Simulation summary

At the r²SCAN ΔSCF level, an In atom (neighbours O at 2.11, 2.13, 2.19, 2.41 and 2.41 Å; H at 1.92 Å; nearest metal Ga at 2.97 Å; 1.92 Å from the defect) at an O vacancy holding two H (charge 0; as two H on metals; the missing O was bonded to 2 In and 2 Zn; nearest metals Zn at 2.1 Å, In at 2.2 Å, Zn at 2.6 Å, In at 3.2 Å and Ga at 3.4 Å) in a-InGaZnO<sub>4</sub> at a low density of 5.24 g/cm³ (remark: not checked against measurements; a learned potential made the glass; includes a lasting rearrangement of the glass) shows an In 3d XPS binding energy shift vs. the mean over In atoms in the defect-free film of 0.52 eV.